First-principles data

Task: estimate the r2SCAN result for monoclinic Na2Ba6Si4O15 [P21/c, No. 14].
Answer: bulk modulus 82 GPa

Q: What does r2SCAN give for orthorhombic Ca7Al3N2 [Cmmm, No. 65]?
A: The net magnetic moment is 0.00 μB/atom.

Q: What does r²SCAN+rVV10 give for monoclinic ZnAl2Se2S2 [C2, No. 5]?
A: The net magnetic moment is 0.00 μB/atom.

Q: What does r2SCAN give for interstitial Zn in Ca2V2O7 [P-1]?
A: The binding energy of one added Zn atom is -0.58 eV, the voltage for one added Zn atom is -0.29 V, the volume that one added Zn atom takes up is 10.6 Å³ and the change of the cell's net moment with one Zn atom added is 2 μB.

Task: estimate the HSE06 result for CaV2O6 [C2/m].
Answer: formation energy -2.69 eV/atom
Experimentally, it has a formation enthalpy of -2.683 eV/atom (298 K).

Q: What does r2SCAN give for NaInSi2O6 pyroxene?
A: The depth of the self-trapped hole's level is 2.39 eV and the hole self-trapping energy is 0.89 eV.

Task: estimate the HSE06 result for trigonal Ba3PbTa2O9 [P-3m1, No. 164].
Answer: calculated band gap 3.78 eV

Task: estimate the r²SCAN+rVV10 result for rhombohedral CdGa4Sb4S [R3m, No. 160].
Answer: shear modulus 31 GPa and Young's modulus 78 GPa

Q: What does r2SCAN give for triclinic Nb2MoO8 [P1, No. 1]?
A: The density is 4.39 g/cm³, the energy above competing phases is 14 meV/atom and the cohesive energy is 6.33 eV/atom.

Task: estimate the r²SCAN+rVV10 result for trigonal LaMg2Bi2 [P-3m1, No. 164].
Answer: density 6.60 g/cm³, energy above competing phases 43 meV/atom, cohesive energy 3.23 eV/atom and states at Fermi level 0.50 per eV per atom

Task: estimate the HSE06, as a correction to r²SCAN+U result for the (100) surface of Ni2GeO4 [Fd-3m] (remark: about 0.9 eV less on a face of like energy).
Answer: electron affinity by HSE06 4.34 eV and ionisation energy by HSE06 8.25 eV

Q: What does r2SCAN give for monoclinic Pd8As2Te [C2/m, No. 12]?
A: The density is 10.56 g/cm³, the energy above competing phases is 24 meV/atom, the cohesive energy is 4.04 eV/atom and the states at Fermi level is 0.39 per eV per atom.

Task: estimate the r²SCAN+rVV10 result for the (112) facet of tetragonal Ta3Cu2 [I4/mmm, No. 139].
Answer: work function 4.36 eV

Q: What does r²SCAN+U give for LiNiNbO4 [P4322]?
A: The calculated least direct gap is 3.58 eV and the calculated band gap with spin-orbit coupling is 3.56 eV.

Q: What does PBEsol give for RhZn8Si7Sb16 [I-4]?
A: The density is 5.35 g/cm³, the energy above competing phases is 123 meV/atom and the states at Fermi level is 0.16 per eV per atom.

Task: estimate the r2SCAN result for orthorhombic La2CuSi3 [Fmmm, No. 69].
Answer: shear modulus 69 GPa and Young's modulus 166 GPa